Simulation summary

DFT-HSE06 run on tetragonal (P42/nmc) HfO2 doped with 6.25 at.% Ce (cation basis), σ = 0, single SQS configuration, Hf30Ce2O64 (remark: not checked against measurements) finished: theoretical electronic band gap (counting any defect levels) = 4.38 eV
DFT-r2SCAN run on wurtzite AlN with Zn on 16.7% of the cation sites and Hf on 16.7% of the cation sites, (0001) film at +3% biaxial strain, one quasi-random Al32Zn8Hf8N48 cell (remark: the same calculation in HSE06 missed its lab check) finished: theoretical electronic band gap (counting any defect levels) = 2.41 eV
HSE06 on r2SCAN+rVV10 geometries run on polar orthorhombic ZrO2 (Pca21) with clustered Ge dopants on 12.5% of the cation sites, shift-across path via Pbcm (O crosses the cation planes), homogeneous reversal, Zr28Ge4O64 cell, zero stress finished: theoretical electronic band gap (at the transition state) = 5.03 eV
DFT-HSE06 run on In-substituted wurtzite AlN (8.33% cation-site substitution), σ = 0, single SQS configuration, Al44In4N48 (remark: this method missed its lab check) finished: theoretical electronic band gap (counting any defect levels) = 4.80 eV
DFT-HSE06 run on HfO2 with the monoclinic P21/c structure, Mg acceptors on 3.12% of the cation sublattice, O-site vacancies (1.56%) providing charge compensation, σ = 0, single SQS configuration, Hf31MgO63 (remark: not checked against measurements) finished: theoretical electronic band gap (counting any defect levels) = 5.66 eV
HSE06 on r2SCAN+rVV10 geometries run on 12.5 cat.% P-doped tetragonal Hf0.5Zr0.5O2 (P42/nmc) with compensating vacancies on 3.12% of cation sites, σ = 0, single SQS configuration, Zr14Hf13P4O64 (remark: not checked against measurements; the tetragonal cell is distorted, and is tetragonal only on average) finished: theoretical electronic band gap (counting any defect levels) = 5.61 eV
HSE06 on r2SCAN+rVV10 geometries run on perovskite SrTiO3 with 1 Al substituting for Ti and 1 H interstitial per 4 formula units, most stable arrangement identified, P1 cell fully relaxed at 0 GPa (remark: not checked against measurements) finished: theoretical electronic band gap = 3.20 eV
r2SCAN+rVV10 run on HfO2 (Pca2₁) doped with Te at 3.12% of the cation sublattice, σ = 0, single SQS configuration, Hf31TeO64 (remark: not checked against measurements) finished: theoretical electronic band gap (counting any defect levels) = 3.99 eV
DFT (LDA) run on tetragonal ZrO2 (P42/nmc) whose cation sites are 6.25% Al and 6.25% Ga and whose O sites are 3.12% vacant for charge compensation, σ = 0, single SQS configuration, Zr28Al2Ga2O62 (remark: not checked against measurements; the tetragonal cell is distorted, and is tetragonal only on average) finished: theoretical electronic band gap (counting any defect levels) = 3.66 eV
DFT-HSE06 run on P42/nmc tetragonal HfO2 containing 6.25% lutetium and 6.25% tantalum on the metal sites, σ = 0, single SQS configuration, Hf28Lu2Ta2O64 (remark: not checked against measurements; the tetragonal cell is distorted, and is tetragonal only on average) finished: theoretical electronic band gap (counting any defect levels) = 5.74 eV
DFT-PBEsol run on Zn+Si co-substituted Al0.75Sc0.25N in the zinc blende structure (cation site fractions: Zn 2.08%, Si 2.08%), σ = 0, single SQS configuration, Al34Sc12SiZnN48 (remark: the same calculation in HSE06 missed its lab check) finished: theoretical electronic band gap (counting any defect levels) = 2.41 eV
HSE06 on r2SCAN+rVV10 geometries run on polar orthorhombic (Pca21) ZrO2 with Ga on 6.25% of the cation sites and compensating vacancies on 1.56% of the O sites, stress-free, one quasi-random Zr30Ga2O63 cell, uniform polarization reversal with oxygen crossing the cation planes, through Pbcm finished: theoretical electronic band gap (at the transition state) = 4.94 eV
r2SCAN+rVV10 run on rutile TiO2 with 1 Ti replaced by Sn in a supercell of 8 formula units, epitaxial (110) film, -2% in-plane biaxial strain, C2/m symmetry (remark: not checked against measurements) finished: theoretical electronic band gap = 2.36 eV
r2SCAN+rVV10 run on a (110) superlattice of rutile TiO2 and GeO2, 2 and 1 cation planes in turn, stress-free, space group Cmmm (remark: not checked against measurements) finished: theoretical electronic band gap = 2.08 eV
HSE06 on r2SCAN+rVV10 geometries run on Zn+Mo co-substituted rocksalt GaN (cation-site fractions: 6.25% Zn, 2.08% Mo), σ = 0, single SQS configuration, Ga44Zn3MoN48 (remark: this method missed its lab check) finished: theoretical electronic band gap (counting any defect levels) = 1.91 eV
DD-PBE0 on r2SCAN+rVV10 geometries run on TiO2 (anatase, 8 f.u.) with Al on 1 of the Ti sites and 1 H in interstitial positions, most stable arrangement identified, P1 cell fully relaxed at 0 GPa (remark: not checked against measurements) finished: theoretical electronic band gap = 3.60 eV
HSE06 on r2SCAN+rVV10 geometries run on wurtzite Al0.75Sc0.25N with Ge on 18.8% of the cation sites and compensating vacancies on 6.25% of the cation sites, stress-free, one quasi-random Al24Sc12Ge9N48 cell (remark: this method missed its lab check) finished: theoretical electronic band gap (counting any defect levels) = 3.62 eV
HSE06 on r2SCAN+rVV10 geometries run on tetragonal (P42/nmc) phase of HfO2 doped with Sc on 12.5% of cation sites, with 3.12% of the O sites vacant for charge compensation, σ = 0, single SQS configuration, Hf28Sc4O62 (remark: not checked against measurements; the tetragonal cell is distorted, and is tetragonal only on average) finished: theoretical electronic band gap (counting any defect levels) = 5.99 eV
DFT-HSE06 run on Al/Nb co-substituted Pca2₁ HfO2 (Al on 3.12% of cation sites, Nb on 3.12% of cation sites), σ = 0, single SQS configuration, Hf30AlNbO64 (remark: not checked against measurements) finished: theoretical electronic band gap (counting any defect levels) = 4.69 eV
r2SCAN+rVV10 run on antipolar Pbca phase of Hf0.75Zr0.25O2, σ = 0, single SQS configuration, Hf24Zr8O64 finished: theoretical electronic band gap = 4.62 eV
DFT-r2SCAN run on ZrO2 with the monoclinic P21/c structure, Sc acceptors on 18.8% of the cation sublattice, O-site vacancies (4.69%) providing charge compensation, σ = 0, single SQS configuration, Zr26Sc6O61 (remark: not checked against measurements) finished: theoretical electronic band gap (counting any defect levels) = 4.17 eV
DFT-PBEsol run on t-phase HfO2 (space group P42/nmc), -2% biaxial strain relative to the polar phase's (001) plane, lowest-energy orientation for this phase (remark: not checked against measurements) finished: theoretical electronic band gap = 4.42 eV
DFT (LDA) run on HfO2 with the monoclinic P21/c structure, Ba acceptors on 3.12% of the cation sublattice, O-site vacancies (1.56%) providing charge compensation, in-plane lattice fixed to the polar phase's (111) plane at +3% biaxial strain, most stable orientation of this phase, one Hf31BaO63 special quasirandom structure (remark: not checked against measurements) finished: theoretical electronic band gap (counting any defect levels) = 3.91 eV
HSE06 on r2SCAN+rVV10 geometries run on BaTiO3 with the perovskite structure, film of Cm symmetry, (001) orientation, epitaxially clamped to SrMoO3 (remark: not checked against measurements) finished: theoretical electronic band gap = 3.54 eV